DFT results

TiMoC [P3m1]
functional: DFT-PBE
unit cell dimension a: 3.014 Å
c-axis length: 4.822 Å
ρ: 6.819 g/cc
average nearest-neighbour interatomic distance: 2.119 Å
shortest nearest-neighbor distance: 2.115 Å

BiSb3Se2Te4, neutral Se vacancy (next to 1 Bi and 5 Sb) in a sheet, 20-atom cell
functional: HSEsol
VBM depth below vacuum: 4.69 eV

(010) orthorhombic TiPtSi2 surface [Pmn21], 5.5 Å film
functional: DFT-PBEsol
average nearest-neighbour interatomic distance: 2.489 Å
height difference between the highest and lowest nuclei in the film: 4.088 Å
shortest nearest-neighbor distance: 2.422 Å

Ti3Nb3Al2C4 [P-3m1]
functional: revTPSS
D(E) averaged from about 0.4 eV below to about 0.4 eV above E_F: 0.307 states/eV per atom